DFT results

tetragonal Sr-La-Mg compound Sr3LaMg4 [P4/mmm]
functional: r2SCAN
local magnetic moment on La: 0.17 μ_B

trigonal BaCaVF6 (barium calcium vanadium fluoride) [P-31c]
functional: r2SCAN+U
local magnetic moment on V: 2.28 μ_B

tetragonal Mn-Co-Ni compound Mn3CoNi12 [P4/mmm]
functional: r2SCAN
local magnetic moment on Co: 2.16 μ_B

Am4NiCu3 [Pm]
functional: r2SCAN
local magnetic moment on Ni: -0.27 μ_B

orthorhombic Ca2CoNi2As3 (calcium cobalt nickel arsenide) [Immm]
functional: r2SCAN
local magnetic moment on Co: 0.78 μ_B

cubic Cs2RhBr6 (cesium rhodium bromide) [Fm-3m]
functional: r2SCAN+rVV10
local magnetic moment on Rh: 0.59 μ_B
local magnetic moment on Br: 0.04 μ_B

monoclinic KEuP4O12 [P21/c]
functional: r2SCAN
local magnetic moment on Eu: 5.93 μ_B

tetragonal Ni-Cu-Zn compound Ni12CuZn3 [P4/mmm]
functional: r2SCAN
local magnetic moment on Cu: 0.05 μ_B